Relaxed structures from a DFT study of interstitial C near the interface of SiO2 on 4H-SiC(1-100)

They can include metastable forms and reference structures, such as a clean host or a free molecule. Learned potentials proposed many of the starting structures, and made any amorphous part.

A periodic cell (C81H4O69Si112), relaxed in r2SCAN:
266
Lattice="12.3112 0 0 0 10.0772 0 -0.1149 0.7693 25.09" pbc="T T T"
Si 7.632 5.18 0.198
Si 4.531 5.281 0.192
C 1.482 7.185 0.223
C 4.617 7.178 0.182
H 3.049 10.026 0.173
Si 1.482 5.298 0.302
C 7.657 7.103 0.312
Si 10.745 5.148 0.351
C 10.714 7.037 0.353
Si 6.101 2.684 1.139
Si 3.027 2.786 1.121
C 6.085 4.577 1.053
C 9.15 4.561 1.139
Si 3.053 7.762 1.118
Si 9.185 2.71 1.237
Si 12.295 2.657 1.158
C 12.298 4.544 1.168
C 3.03 4.677 1.188
Si 6.104 7.761 1.177
Si 9.2 7.767 1.185
Si 12.273 7.767 1.159
C 3.044 9.632 1.199
C 6.16 9.647 1.186
C 12.232 9.645 1.188
C 9.195 9.661 1.18
Si 1.499 0.197 2.04
Si 4.586 0.208 2.032
C 1.526 2.092 2.031
C 4.55 2.108 2.008
Si 7.661 0.194 2.098
Si 10.725 0.193 2.1
C 7.638 2.09 2.075
C 10.743 2.091 2.077
Si 6.099 5.222 2.896
Si 9.172 5.226 2.926
Si 12.275 5.21 2.945
C 3.038 7.144 2.921
C 6.102 7.118 2.942
C 9.184 7.123 2.943
C 12.268 7.11 2.928
Si 3.035 5.257 2.95
Si 1.506 2.713 3.817
Si 4.562 2.713 3.803
Si 7.647 2.711 3.836
Si 10.737 2.712 3.84
C 1.501 4.603 3.842
C 4.573 4.601 3.813
C 7.639 4.6 3.81
C 10.721 4.6 3.818
Si 7.646 7.743 3.834
Si 10.734 7.741 3.832
Si 1.498 7.753 3.819
Si 4.569 7.757 3.823
C 1.491 9.641 3.822
C 4.581 9.648 3.818
C 7.662 9.631 3.856
C 10.73 9.629 3.856
Si 3.035 0.191 4.706
Si 6.114 0.193 4.715
Si 9.197 0.189 4.74
Si 12.273 0.191 4.725
C 3.034 2.086 4.704
C 6.105 2.087 4.695
C 9.195 2.086 4.723
C 12.275 2.089 4.714
Si 1.495 5.232 5.618
Si 4.576 5.232 5.592
Si 7.651 5.232 5.595
Si 10.729 5.232 5.6
C 1.498 7.127 5.607
C 4.575 7.128 5.601
C 7.661 7.124 5.605
C 10.735 7.123 5.607
Si 3.032 2.711 6.476
Si 6.115 2.71 6.464
Si 9.201 2.712 6.498
Si 12.268 2.713 6.489
C 3.04 4.6 6.5
C 6.111 4.598 6.47
C 9.197 4.601 6.487
C 12.259 4.603 6.501
Si 3.04 7.748 6.497
Si 9.2 7.75 6.499
Si 12.269 7.749 6.504
Si 6.121 7.75 6.485
C 3.034 9.637 6.487
C 6.122 9.638 6.488
C 9.206 9.638 6.51
C 12.271 9.637 6.501
C 4.579 2.083 7.332
C 1.486 2.086 7.364
C 7.656 2.086 7.358
C 10.742 2.094 7.402
Si 1.496 10.269 7.382
Si 4.579 10.265 7.361
Si 7.663 10.269 7.378
Si 10.743 10.273 7.403
Si 6.115 5.229 8.24
Si 3.045 5.228 8.288
Si 9.202 5.234 8.269
Si 12.254 5.232 8.286
C 3.049 7.123 8.281
C 6.137 7.122 8.253
C 9.206 7.127 8.275
C 12.265 7.125 8.291
Si 1.479 2.704 9.134
Si 4.586 2.709 9.085
Si 7.657 2.712 9.127
C 7.649 4.6 9.102
Si 4.614 7.737 9.149
C 4.589 9.621 9.128
Si 10.745 2.719 9.193
C 1.481 4.594 9.155
C 4.601 4.598 9.172
C 10.721 4.611 9.216
Si 1.504 7.749 9.161
Si 7.669 7.753 9.159
Si 10.725 7.755 9.191
C 1.493 9.636 9.162
C 7.674 9.638 9.152
C 10.751 9.644 9.183
C 3.045 2.052 9.917
C 6.104 2.074 9.963
C 9.19 2.084 10.027
Si 3.053 10.232 10.015
Si 6.123 10.267 10.002
C -0.022 2.105 10.117
Si -0.03 10.278 10.093
Si 9.211 10.278 10.056
Si 1.479 5.242 10.923
Si 7.644 5.239 10.85
C 1.513 7.132 10.938
C 4.66 7.117 10.934
C 7.678 7.138 10.943
Si 4.644 5.224 10.986
Si 10.716 5.264 11.024
C 10.71 7.157 11
Si 3.031 2.705 11.614
Si 6.064 2.679 11.717
C 3.03 4.592 11.748
Si 9.206 2.689 11.8
C 9.12 4.565 11.777
Si 3.106 7.702 11.78
Si -0.032 7.773 11.816
Si 6.17 7.803 11.837
C 3.069 9.573 11.799
C 6.135 9.677 11.77
C 9.219 9.698 11.849
Si -0.019 2.763 11.936
C 6.205 4.553 11.863
C -0.048 4.658 11.935
Si 9.175 7.821 11.88
C -0.022 9.635 11.892
C 4.512 2.092 12.587
C 7.6 2.116 12.637
C 1.609 2.058 12.655
C 10.73 2.095 12.724
Si 1.567 10.231 12.696
Si 4.588 10.279 12.657
Si 7.645 10.328 12.685
Si 10.761 10.3 12.804
O 8.7 4.943 13.151
O 3.281 6.926 13.23
O 12.245 7.118 13.32
Si 7.157 4.449 13.525
Si 2.99 5.335 13.456
O 6.381 7.491 13.466
O 8.977 7.56 13.512
Si 0.083 5.52 13.618
H 10.659 2.486 13.749
O 7.305 2.836 13.89
O 2.125 2.53 13.955
Si 3.771 2.775 14.123
H 4.623 9.823 14.062
O 1.563 5.25 14.201
O 1.73 9.747 14.233
O 7.608 9.712 14.199
O 4.012 4.403 14.323
Si 7.657 8.081 14.341
O 10.837 9.849 14.382
O 11.377 5.117 14.803
O 6.671 5.126 14.872
O 4.229 2.063 15.472
O 2.814 7.745 15.698
Si 1.781 9.004 15.664
O 7.661 7.785 15.932
Si 11.206 9.397 15.899
O 0.261 8.519 15.957
O 11.081 3.06 16.368
Si 11.353 4.659 16.352
Si 6.127 5.157 16.389
O 5.089 6.401 16.439
O 9.991 8.601 16.571
Si 4.003 7.526 16.79
O 2.3 10.079 16.774
O 11.498 0.579 16.861
Si 4.223 2.826 16.901
O 2.975 3.847 17.039
O 5.509 3.773 16.953
O 4.652 9.024 17.043
O 0.465 4.907 17.127
O 10.133 5.38 17.106
Si 8.545 8.307 17.226
O 7.43 5.26 17.292
Si 11.727 2.034 17.441
O 0.973 2.399 17.688
Si 3.632 10.138 17.714
Si 1.566 3.909 17.806
O 4.2 1.568 17.923
O 7.859 9.614 17.944
Si 8.814 5.499 18.033
O 3.241 7.114 18.167
O 8.72 7.115 18.349
O 11.055 2.271 18.889
O 8.896 4.349 19.191
O 3.298 9.571 19.198
O 1.887 4.318 19.335
Si 3.512 7.985 19.511
O 9.762 9.803 19.523
Si 8.16 10.162 19.472
O 7.983 1.733 19.774
O 5.074 7.72 19.839
O 12.093 8.28 20.084
Si 8.607 3.198 20.33
Si 11.354 2.228 20.485
O 7.203 9.247 20.459
Si 10.973 9.394 20.52
O 2.402 7.553 20.585
Si 1.287 4.391 20.833
O 11.722 0.704 20.901
O 0.229 3.183 20.997
O 0.52 5.82 20.982
Si 0.845 7.41 20.997
Si 6.206 8.021 20.958
O 9.963 2.762 21.112
O 6.971 6.601 21.223
O 7.799 4.086 21.468
O 10.135 8.783 21.729
O 2.493 4.173 21.926
Si 7.848 5.578 22.129
O 9.336 6.299 22.221
O 5.3 8.325 22.251
O 0.684 7.979 22.496
Si 9.564 7.797 22.804
O 8.002 8.359 23.122
O 3.013 8.98 23.208
Si 2.764 4.519 23.484
Si 1.47 8.817 23.632
Si 4.62 8.905 23.595
O 7.399 5.517 23.705
O 0.793 10.32 23.688
O 4.996 10.512 23.684
O 4.113 5.425 23.767
O 7.685 0.918 23.87
O 10.508 0.871 23.878
O 1.469 5.428 23.891
H 10.675 5.497 24.031
O 10.55 8.129 24.033
C 7.179 8.469 24.13
Si 12 1.045 24.558
Si 6.186 1.078 24.556
Si 9.101 1.234 24.61
O 2.862 3.271 24.562
O -0.094 2.666 24.766
O 5.98 2.698 24.762
O 9.107 2.853 24.82

A periodic cell (C81H4O69Si112), relaxed in r2SCAN:
266
Lattice="12.3112 0 0 0 10.0772 0 -0.1149 0.7693 25.09" pbc="T T T"
C 4.613 7.217 0.149
Si 7.623 5.167 0.18
Si 4.52 5.303 0.176
C 7.72 7.08 0.158
C 1.488 7.199 0.211
H 3.02 10.056 0.176
Si 1.471 5.309 0.305
C 10.757 7.014 0.348
Si 10.741 5.126 0.383
Si 3.009 2.804 1.134
C 9.137 4.541 1.136
C 6.067 4.62 1.059
Si 3.049 7.787 1.12
Si 6.15 7.819 1.064
C 6.141 9.703 1.134
Si 6.046 2.743 1.169
Si 9.18 2.679 1.193
Si 12.287 2.656 1.16
C 12.304 4.543 1.183
C 3.025 4.7 1.185
Si 9.231 7.784 1.182
Si 12.283 7.774 1.169
C 3.029 9.654 1.198
C 9.156 9.664 1.165
C 12.217 9.65 1.181
Si 1.48 0.21 2.039
Si 4.572 0.233 2.032
C 1.515 2.101 2.041
C 4.521 2.133 2.045
C 7.61 2.108 2.046
Si 7.643 0.216 2.071
Si 10.699 0.202 2.074
C 10.733 2.094 2.076
Si 9.171 5.217 2.914
Si 3.036 5.272 2.949
Si 6.101 5.253 2.879
C 9.2 7.118 2.923
C 12.283 7.118 2.934
C 3.045 7.16 2.912
C 6.135 7.154 2.856
Si 12.28 5.215 2.951
Si 1.501 2.721 3.823
Si 4.552 2.733 3.82
Si 7.638 2.723 3.816
Si 10.732 2.716 3.832
C 1.505 4.612 3.846
C 4.577 4.626 3.81
C 7.632 4.614 3.801
C 10.721 4.605 3.815
Si 10.743 7.749 3.825
Si 1.505 7.765 3.822
Si 4.589 7.777 3.787
Si 7.657 7.761 3.804
C 7.653 9.646 3.836
C 10.721 9.636 3.841
C 1.487 9.652 3.821
C 4.581 9.662 3.809
Si 3.033 0.203 4.703
Si 6.113 0.206 4.708
Si 9.191 0.198 4.725
Si 12.265 0.199 4.718
C 3.027 2.099 4.716
C 6.103 2.1 4.693
C 9.186 2.096 4.711
C 12.269 2.096 4.715
Si 1.498 5.24 5.619
Si 4.579 5.246 5.588
Si 7.65 5.241 5.585
Si 10.729 5.237 5.594
C 1.504 7.135 5.606
C 4.588 7.142 5.574
C 7.662 7.134 5.581
C 10.737 7.129 5.6
Si 3.03 2.719 6.482
Si 6.116 2.718 6.462
Si 9.197 2.718 6.489
Si 12.265 2.719 6.487
C 3.044 4.61 6.5
C 6.112 4.607 6.467
C 9.195 4.608 6.481
C 12.26 4.609 6.499
Si 3.049 7.756 6.485
Si 6.126 7.76 6.471
Si 9.2 7.757 6.486
Si 12.271 7.755 6.499
C 3.035 9.645 6.483
C 6.122 9.647 6.481
C 9.203 9.645 6.499
C 12.269 9.642 6.496
C 4.579 2.09 7.332
C 1.484 2.091 7.367
C 7.655 2.092 7.356
C 10.738 2.099 7.397
Si 1.495 10.274 7.378
Si 4.58 10.272 7.358
Si 7.663 10.275 7.372
Si 10.741 10.277 7.396
Si 6.116 5.235 8.236
C 6.139 7.127 8.243
Si 3.047 5.233 8.287
Si 9.202 5.238 8.263
Si 12.255 5.235 8.283
C 3.055 7.128 8.273
C 9.205 7.131 8.265
C 12.267 7.128 8.287
Si 1.478 2.706 9.136
Si 4.587 2.713 9.086
Si 7.657 2.715 9.125
C 7.65 4.603 9.099
Si 4.616 7.74 9.145
C 4.59 9.624 9.126
C 7.675 9.641 9.147
Si 10.744 2.721 9.189
C 1.483 4.597 9.155
C 4.603 4.602 9.172
C 10.722 4.613 9.212
Si 1.506 7.751 9.158
Si 7.67 7.756 9.152
Si 10.725 7.757 9.185
C 1.494 9.638 9.16
C 10.75 9.646 9.179
C 3.045 2.054 9.92
C 6.104 2.076 9.963
C 9.19 2.085 10.025
Si 3.053 10.234 10.014
Si 6.124 10.27 9.999
C -0.023 2.104 10.117
Si -0.029 10.277 10.093
Si 9.211 10.279 10.052
Si 7.646 5.239 10.847
Si 1.48 5.24 10.924
C 1.514 7.131 10.938
C 4.661 7.118 10.933
C 7.678 7.138 10.938
Si 4.645 5.224 10.986
Si 10.717 5.262 11.02
C 10.71 7.155 10.995
Si 3.031 2.703 11.619
Si 6.065 2.678 11.717
Si 9.207 2.686 11.798
C 3.031 4.591 11.752
C 9.121 4.563 11.774
Si 3.108 7.701 11.78
Si -0.034 7.767 11.818
Si 6.172 7.803 11.835
C 3.071 9.572 11.799
C 6.136 9.677 11.768
C 9.219 9.696 11.845
Si -0.02 2.757 11.937
C 6.207 4.552 11.862
C -0.048 4.652 11.934
Si 9.174 7.819 11.877
C -0.021 9.63 11.895
C 4.513 2.092 12.594
C 7.601 2.114 12.635
C 1.609 2.05 12.66
C 10.729 2.089 12.726
Si 1.569 10.221 12.705
Si 4.59 10.278 12.658
Si 7.646 10.325 12.682
Si 10.76 10.293 12.804
O 8.704 4.941 13.148
O 3.28 6.93 13.237
O 12.231 7.105 13.32
Si 7.162 4.445 13.521
Si 2.99 5.337 13.459
O 6.383 7.49 13.464
O 8.976 7.558 13.509
Si 0.079 5.506 13.621
H 10.657 2.483 13.75
O 7.309 2.833 13.889
O 2.122 2.527 13.96
Si 3.768 2.775 14.13
H 4.626 9.82 14.062
O 1.562 5.251 14.201
O 1.744 9.714 14.238
O 7.609 9.711 14.198
O 4.008 4.403 14.331
Si 7.658 8.079 14.341
O 10.83 9.827 14.379
O 11.384 5.076 14.808
O 6.676 5.118 14.869
O 4.212 2.063 15.485
Si 1.78 8.983 15.679
O 2.809 7.719 15.761
O 7.662 7.785 15.934
Si 11.201 9.383 15.9
O 0.255 8.501 15.959
O 11.047 3.057 16.438
Si 11.35 4.648 16.367
Si 6.134 5.144 16.385
O 5.113 6.402 16.431
O 9.98 8.614 16.594
O 11.511 0.574 16.839
Si 4.033 7.517 16.82
O 2.298 10.066 16.784
Si 4.215 2.822 16.915
O 5.503 3.769 16.954
O 2.972 3.842 17.08
O 0.465 4.898 17.136
O 10.139 5.402 17.104
O 4.662 9.024 17.065
Si 8.534 8.298 17.241
O 7.438 5.237 17.288
Si 11.717 2.007 17.474
O 0.962 2.387 17.698
Si 3.627 10.129 17.727
Si 1.552 3.894 17.828
O 4.194 1.558 17.936
Si 8.819 5.487 18.034
O 7.823 9.582 17.981
O 3.365 7.079 18.235
O 8.705 7.099 18.357
O 11.064 2.159 18.938
O 8.91 4.325 19.179
O 3.285 9.556 19.21
O 1.838 4.29 19.365
Si 8.123 10.151 19.501
Si 3.489 7.982 19.575
O 9.708 9.774 19.585
O 7.947 1.723 19.756
O 4.982 7.768 20.148
O 12.021 8.236 20.084
Si 8.579 3.179 20.317
Si 11.312 2.147 20.543
O 2.313 7.513 20.549
O 7.177 9.271 20.534
Si 10.884 9.306 20.593
Si 1.23 4.342 20.862
O 0.203 3.104 21.032
O 0.452 5.768 21.007
Si 0.771 7.362 20.986
O 11.614 10.699 21.021
O 9.92 2.738 21.119
Si 6.237 8.052 21.115
O 7.05 6.657 21.32
O 7.723 4.06 21.417
O 10.03 8.543 21.708
O 2.451 4.151 21.944
Si 7.853 5.506 22.157
O 9.39 6.088 22.255
O 0.643 7.966 22.471
O 5.595 8.383 22.571
Si 9.645 7.569 22.893
O 2.955 8.94 23.088
Si 2.736 4.523 23.493
Si 1.409 8.808 23.607
Si 4.486 8.951 23.605
O 7.366 5.425 23.713
O 8.576 9.458 23.737
O 0.781 10.323 23.685
O 4.894 10.537 23.731
O 7.477 1.331 23.809
O 4.085 5.441 23.757
O 10.5 0.886 23.863
O 1.449 5.445 23.892
O 10.802 7.952 23.997
C 8.244 8.273 23.995
H 10.674 5.427 24.081
Si 8.985 1.128 24.502
Si 11.967 1.057 24.546
Si 6.049 1.256 24.543
O 2.829 3.284 24.577
O -0.082 2.672 24.769
O 5.719 2.835 24.781
O 9.15 2.782 24.816

A periodic cell (C81H4O69Si112, charge +2), relaxed in r2SCAN:
266
Lattice="12.3112 0 0 0 10.0772 0 -0.1149 0.7693 25.09" pbc="T T T"
C 4.604 7.204 0.142
Si 7.608 5.117 0.162
Si 4.516 5.289 0.166
C 1.476 7.201 0.207
H 3.034 10.06 0.164
Si 1.497 5.313 0.296
C 7.677 7.118 0.272
Si 10.783 5.241 0.412
C 10.716 7.107 0.376
C 6.074 4.598 1.037
Si 6.085 2.699 1.135
Si 12.293 2.661 1.145
Si 3.021 2.803 1.114
C 9.173 4.581 1.051
C 12.299 4.56 1.143
Si 3.039 7.79 1.121
Si 9.188 2.711 1.212
C 3.033 4.698 1.178
Si 6.047 7.82 1.161
Si 12.297 7.814 1.176
C 3.036 9.656 1.187
C 6.151 9.678 1.172
C 9.188 9.693 1.185
C 12.232 9.678 1.179
Si 9.238 7.839 1.257
Si 1.498 0.225 2.044
Si 4.569 0.234 2.042
C 1.521 2.117 2.02
C 4.544 2.128 2.001
Si 7.653 0.224 2.107
Si 10.731 0.222 2.108
C 7.634 2.12 2.054
C 10.738 2.116 2.06
Si 6.097 5.237 2.888
Si 9.181 5.246 2.926
Si 3.038 5.275 2.948
C 6.117 7.138 2.889
C 9.181 7.139 2.948
C 12.271 7.131 2.921
C 3.039 7.163 2.905
Si 12.28 5.232 2.956
Si 1.505 2.729 3.819
Si 4.561 2.732 3.808
Si 7.646 2.727 3.834
Si 10.735 2.727 3.841
C 1.503 4.62 3.828
C 4.576 4.622 3.8
C 7.643 4.618 3.779
C 10.721 4.619 3.801
Si 1.503 7.774 3.828
Si 4.569 7.779 3.816
Si 7.641 7.769 3.842
Si 10.745 7.766 3.849
C 1.49 9.661 3.815
C 4.58 9.666 3.81
C 7.658 9.652 3.848
C 10.73 9.65 3.851
Si 3.034 0.208 4.714
Si 6.111 0.212 4.724
Si 9.196 0.207 4.748
Si 12.275 0.209 4.735
C 3.033 2.104 4.696
C 6.106 2.105 4.686
C 9.193 2.104 4.711
C 12.273 2.107 4.704
Si 1.496 5.247 5.622
Si 4.578 5.246 5.593
Si 7.654 5.247 5.595
Si 10.729 5.247 5.606
C 1.5 7.141 5.6
C 4.581 7.142 5.581
C 7.657 7.138 5.593
C 10.736 7.136 5.603
Si 3.032 2.723 6.482
Si 6.116 2.721 6.47
Si 9.201 2.723 6.503
Si 12.267 2.725 6.494
C 3.042 4.613 6.49
C 6.114 4.609 6.457
C 9.197 4.613 6.476
C 12.26 4.614 6.492
Si 3.043 7.761 6.498
Si 6.12 7.764 6.489
Si 9.199 7.764 6.504
Si 12.273 7.762 6.512
C 3.035 9.649 6.482
C 12.272 9.649 6.498
C 6.122 9.65 6.483
C 9.205 9.65 6.505
C 4.579 2.094 7.327
C 1.487 2.096 7.359
C 7.656 2.096 7.354
C 10.741 2.104 7.396
Si 1.497 10.279 7.391
Si 4.579 10.276 7.369
Si 7.663 10.279 7.386
Si 10.743 10.283 7.411
Si 6.116 5.237 8.243
C 6.136 7.129 8.246
Si 3.046 5.236 8.292
Si 9.202 5.242 8.274
Si 12.255 5.239 8.291
C 3.052 7.13 8.273
C 9.205 7.134 8.268
C 12.266 7.132 8.286
Si 1.479 2.708 9.141
Si 4.586 2.715 9.092
Si 7.657 2.718 9.135
C 7.65 4.605 9.098
C 4.589 9.626 9.127
C 7.675 9.644 9.15
Si 10.745 2.724 9.199
C 1.483 4.599 9.152
C 4.602 4.604 9.166
C 10.722 4.615 9.21
Si 4.614 7.742 9.154
Si 1.505 7.754 9.167
Si 7.669 7.759 9.163
Si 10.726 7.76 9.195
C 1.494 9.64 9.162
C 10.751 9.648 9.182
C 3.045 2.056 9.918
C 6.103 2.078 9.963
C 9.19 2.087 10.026
Si 3.054 10.235 10.023
Si 6.123 10.271 10.009
C -0.022 2.106 10.116
Si -0.028 10.279 10.103
Si 9.211 10.282 10.063
Si 1.48 5.241 10.929
Si 7.644 5.241 10.854
C 1.513 7.132 10.939
C 4.661 7.118 10.933
C 7.678 7.139 10.94
Si 4.645 5.225 10.992
Si 10.716 5.263 11.028
C 10.71 7.156 10.996
Si 3.031 2.703 11.623
Si 6.063 2.678 11.725
Si 9.206 2.687 11.806
C 3.031 4.59 11.751
C 9.12 4.564 11.777
Si 3.107 7.7 11.785
Si -0.035 7.767 11.825
Si 6.171 7.803 11.842
C 3.071 9.571 11.801
C 6.136 9.676 11.772
Si -0.019 2.758 11.943
C 6.205 4.553 11.864
C -0.048 4.652 11.932
Si 9.174 7.82 11.883
C -0.02 9.63 11.899
C 9.219 9.697 11.85
C 4.511 2.089 12.594
C 7.6 2.113 12.639
C 1.608 2.051 12.661
C 10.73 2.089 12.729
Si 1.571 10.223 12.71
Si 4.59 10.276 12.663
Si 7.646 10.325 12.692
Si 10.761 10.293 12.811
O 8.7 4.944 13.149
O 3.283 6.924 13.235
O 12.226 7.1 13.323
Si 7.16 4.446 13.53
Si 2.991 5.332 13.465
O 6.383 7.483 13.467
O 8.978 7.555 13.512
Si 0.078 5.502 13.624
H 10.658 2.484 13.752
O 7.306 2.833 13.89
O 2.12 2.529 13.959
Si 3.767 2.767 14.134
H 4.627 9.814 14.066
O 1.561 5.248 14.203
O 1.752 9.723 14.243
O 7.608 9.704 14.204
O 4.008 4.395 14.335
Si 7.658 8.073 14.345
O 10.834 9.825 14.385
O 11.378 5.056 14.801
O 6.676 5.114 14.882
O 4.211 2.037 15.48
O 2.821 7.707 15.733
Si 1.79 8.969 15.672
O 7.667 7.774 15.94
O 0.268 8.48 15.947
Si 11.215 9.358 15.894
O 11.055 3.024 16.436
Si 11.351 4.618 16.356
Si 6.131 5.114 16.397
O 5.101 6.363 16.468
O 10.009 8.563 16.59
Si 4.014 7.483 16.815
O 2.3 10.034 16.802
O 11.512 0.534 16.863
Si 4.222 2.784 16.915
O 5.51 3.73 16.958
O 2.977 3.806 17.075
O 0.467 4.874 17.119
O 10.14 5.357 17.111
O 4.659 8.978 17.094
Si 8.562 8.264 17.233
O 7.432 5.206 17.309
Si 11.72 1.977 17.472
O 0.956 2.369 17.732
Si 3.629 10.096 17.74
Si 1.556 3.876 17.808
O 4.2 1.524 17.942
Si 8.82 5.459 18.032
O 7.904 9.568 17.994
O 3.28 7.056 18.213
O 8.722 7.072 18.36
O 11.05 2.11 18.943
O 8.916 4.314 19.21
O 3.295 9.52 19.234
O 1.842 4.308 19.345
Si 3.522 7.94 19.542
Si 8.152 10.112 19.519
O 9.72 9.683 19.722
O 7.992 1.683 19.783
O 5.048 7.679 19.997
O -0.053 8.315 20.004
Si 8.607 3.147 20.32
Si 11.329 2.135 20.535
O 7.15 9.253 20.518
Si 11.036 9.274 20.548
O 2.448 7.466 20.651
Si 1.24 4.341 20.829
O 0.206 3.115 21.023
O 0.461 5.786 20.998
Si 0.88 7.36 20.957
Si 6.231 7.995 21.029
O 11.66 10.691 21.04
O 9.946 2.722 21.142
O 7.091 6.622 21.25
O 7.75 4.017 21.455
O 10.408 8.26 21.653
O 2.453 4.158 21.925
Si 7.853 5.493 22.113
O 9.416 6.005 22.318
O 0.619 7.884 22.504
O 5.457 8.245 22.457
Si 10.356 7.202 22.807
O 8.006 8.506 23.012
O 2.933 8.974 23.099
Si 2.746 4.52 23.467
Si 1.403 8.798 23.608
Si 4.48 8.897 23.556
O 4.093 5.44 23.746
O 7.343 5.519 23.677
O 0.74 10.295 23.659
O 5.018 10.445 23.692
O 7.646 0.876 23.901
O 10.485 0.877 23.871
O 1.458 5.441 23.887
H 10.999 5.971 23.909
O 10.431 8.219 24.078
C 7.757 8.263 24.102
Si 11.979 1.06 24.543
Si 6.151 1.123 24.559
Si 9.08 1.236 24.598
O 2.856 3.282 24.556
O -0.108 2.681 24.744
O 5.949 2.731 24.739
O 9.075 2.858 24.79
